Calculated properties

Within HSE06 ΔSCF on r2SCAN+rVV10 geometries, an O atom (in C3H8ClOSi; bonded to H and Si; donating an H bond to O) of the adsorbed product of the step O-Si(nPr)Cl2* + H2O → O-Si(nPr)Cl(OH)* + HCl (earlier: Si(nPr)Cl3 binds at O-H and loses Cl as HCl) on amorphous SiO$_2$ bearing 4.1 OH groups per square nanometer (adsorbate coverage of 0.69 per nm²) (remark: its lab check passed, but had no case like this; one small patch, and a learned potential made the glass; the surface is metastable, as it has a lower form; the product may have lower forms) is found to have an O 1s binding energy (referenced to the vacuum level of the adsorbate-free surface, calibrated to one measured line) of 538.18 eV and an E$_B$(O 1s) − E$_B$(substrate O 1s) of 0.01 eV. Within r2SCAN ΔSCF on r2SCAN+rVV10 geometries, an O atom (bonded to H and C; donating an H bond to O) of intact adsorbed acetic acid on Ir(111)-(2×2) with 0.25 ML of O in fcc sites (adsorbate coverage of 0.98 per nm²) (remark: at best metastable, as a reacted form is lower) is found to have an E$_B$(O 1s) (E$_F$ = 0, calibrated to one experimental line) of 533.17 eV. Within PBEsol ΔSCF on r2SCAN+rVV10 geometries, a surface O atom (bonded to 2 Al, and to Si of the adsorbate; accepting an H bond from O; 0.1 Å above the adsorbate-free surface's top heavy atom) beside the adsorbed product of the step O-H* + SiH2(NEt2)2 → O-SiH2(NEt2)* + HNEt2 on hydroxylated α-Al$_2$O$_3$(0001) termination with 15.3 μ-OH/nm² (adsorbate coverage of 0.73 per nm²) (remark: its lab check passed, but had no case like this; the product may have lower forms) is found to have an O 1s binding energy (referenced to the vacuum level of the adsorbate-free surface, calibrated to one measured line) of 535.23 eV and an E$_B$(O 1s) − E$_B$(substrate O 1s) of 0.89 eV. A surface O atom (bonded to H and Hf, and to Ru of the adsorbate; accepting an H bond from O; 0.1 Å above the adsorbate-free surface's top heavy atom) beside intact adsorbed RuO4 on hydroxylated monoclinic HfO$_2$ ($\bar{1}$11) facet with 2.3 terminal OH and 2.3 μ-OH groups per nm² (adsorbate coverage of 0.76 per nm²) was studied in PBEsol ΔSCF on r2SCAN+rVV10 geometries (remark: its lab check passed, but had no case like this), where its O 1s binding energy (referenced to the vacuum level of the adsorbate-free surface, calibrated to one measured line) equals 536.68 eV and its E$_B$(O 1s) − E$_B$(substrate O 1s) equals 1.33 eV. the clean amorphous InGaZnO$_4$ surface was studied in PBEsol ΔSCF on r2SCAN+rVV10 geometries (remark: its lab check passed, but had no case like this; one small patch, and a learned potential made the glass), where its O 1s binding energy (interior line, about 5 Å deep, referenced to the vacuum level, calibrated to one measured line) equals 536.09 eV. Within r2SCAN ΔSCF on HSE06 geometries, the mean line of the regular O atoms inside the amorphous SiO2 in a stack of SiO$_2$-covered 4H-SiC(1$\bar{1}$00) (remark: one small model of the interface) is found to have an O 1s XPS peak position in binding energy (4H-SiC VBM at zero, calibrated to one measured peak) of 531.18 eV. Within HSE06 ΔSCF on r2SCAN+rVV10 geometries, an O atom (in CO2; bonded to C, and to Si of the surface) of reacted CO2 (inserted into a surface Si-Si bond) on (OH + H)/Si(100)-(2×1) (one pair per dimer, all OH on one side of the row) (adsorbate coverage of 0.85 per nm²) (remark: other products may be lower) is found to have an O 1s binding energy (referenced to the vacuum level of the adsorbate-free surface, calibrated to one measured line) of 536.61 eV. An O atom (bonded to 2 Si; one of 4 alike) of gaseous octamethylcyclotetrasiloxane (OMCTS) (isolated, in vacuum) was studied in HSE06 ΔSCF on r2SCAN+rVV10 geometries, where its vacuum-referenced O 1s core-level binding energy calibrated against one experimental peak equals 537.03 eV and its XPS chemical shift of O 1s vs. O bonded to 2 H in H$_2$O(g) equals -2.87 eV. A surface O atom (bonded to 3 Mo, and to Zr of the adsorbate; 0.1 Å above the adsorbate-free surface's top heavy atom; one of 2 alike) beside intact adsorbed Zr(NMe2)4 on Mo(110)-(2×1) with 0.5 ML of O in threefold hollow sites (adsorbate coverage of 0.89 per nm²) was studied in r2SCAN ΔSCF on r2SCAN+rVV10 geometries (remark: its lab check passed, but had no case like this; partly dissociated, with a bond stretched by over 18%), where its E$_B$(O 1s) (E$_F$ = 0, calibrated to one experimental line) equals 530.69 eV. An O atom (in C7H6O; bonded to C, and to Si of the surface) of reacted benzaldehyde (inserted into a surface Si-N bond) on non-crystalline Si$_3$N$_4$ functionalized with NH$_2$ at 4.3 groups/nm² and NH at 4.3 groups/nm² (adsorbate coverage of 0.86 per nm²) was studied in r2SCAN ΔSCF on r2SCAN+rVV10 geometries (remark: its lab check passed, but had no case like this; one small patch, and a learned potential made the glass; the surface is metastable, as it has a lower form; other products may be lower), where its O 1s binding energy (referenced to the vacuum level of the adsorbate-free surface, calibrated to one measured line) equals 536.52 eV. An O atom (bonded to 1 Ti at 1.80 Å and 2 Hf at 2.10 to 2.50 Å; 2.8 Å from the defect's centre; 1.9 Å into the amorphous HfO2 from the electrode's outer plane) at O on N's site (in the electrode's outer plane) in a stack of TiN(001)–amorphous HfO$_2$–TiN(001) junction with O added at an areal density of 5.2 nm⁻² was studied in PBEsol ΔSCF on r2SCAN geometries (remark: atoms' shifts narrowly missed their lab check; one small model of the interface; the stack has a lower, rebuilt form; the oxide's binding energies are probably too high), where its E$_B$(O 1s) relative to E$_F$, calibrated to one measured peak equals 529.88 eV. An O atom (bonded to 2 Al at 1.75 to 1.81 Å and 2 Mo at 2.26 to 2.46 Å; 1.9 Å into the amorphous Al2O3 from the electrode's outer plane) in a stack of Mo(110)/a-Al$_2$O$_3$/Mo(110) was studied in PBEsol ΔSCF on r2SCAN geometries (remark: atoms' shifts narrowly missed their lab check; one small model of the interface; the stack has a lower, rebuilt form; the oxide's binding energies are probably too high), where its E$_B$(O 1s) relative to E$_F$, calibrated to one measured peak equals 531.41 eV.